1. reaction Mo(CH2CHCH2)Cp(CO)2* → Mo(CH2CHCH2)Cp(CO)* + CO* on Mo(110) precovered with 4.6 H per nm², slab cell with a surface area of 1.75 nm²: r2SCAN+rVV10//rev-vdW-DF2 (remark: the same calculation in rev-vdW-DF2 missed its lab check on clean surfaces' barriers) TS energy vs. gas-phase reactant -5.42 eV, ETS(covered) − ETS(clean), both relative to the gas phase -0.09 eV
2. bare Cu(111), reaction C5HF6O2* + H2O → Hhfac + OH* at a full inhibitor layer of hexafluoroacetylacetone (enol) (bound by Hhfac → C5HO2F6* + ½ H2; 2.7 per nm²), 1.48 nm² cell: r2SCAN+rVV10 Bader net atomic charge of the reacting H at the saddle point 0.64 e